Calculations on NiTi6Te2 (P-62m) with r²SCAN yield a resistivity × MFP, worst axis of 136 ×10⁻¹⁶ Ω m².
With r2SCAN+U, we obtain for RaLa2Fe2O7 (I4/mmm) an E above hull of 0.0 meV/atom, a crystal density of 7.35 g/cm³ and a formation energy E_f calculated with spin–orbit coupling (SOC) of -2.839 eV/atom.